DFT results

According to r²SCAN ΔSCF, a Ga atom (neighbours O at 1.82, 1.84 and 1.88 Å; H at 1.73 Å; nearest metal Zn at 2.96 Å; 1.7 Å from the defect) at an O vacancy holding one H (charge +1; as H on metal; the missing O was bonded to 2 Ga and 1 Zn; nearest metals Ga at 1.7 Å, Ga at 1.9 Å, Zn at 2.3 Å, Ga at 3.6 Å and In at 3.8 Å) in amorphous InGaZnO4 with a low mass density of 4.75 g cm⁻³ (remark: not checked against measurements; a learned potential made the glass; without the cell's charged background, about 0.2 eV higher per unit of positive charge) has a Ga 2p core-level shift (CLS) from the mean Ga binding energy in the pristine film of 0.57 eV.